orthorhombic RuCa2O4 in Pbca, (001) slab | r2SCAN | ionization energy 2.73 eV
Sm2(CN2)3 in C2/m, (100) surface | r2SCAN+rVV10 (remark: 4f levels left out) | ionization energy 5.56 eV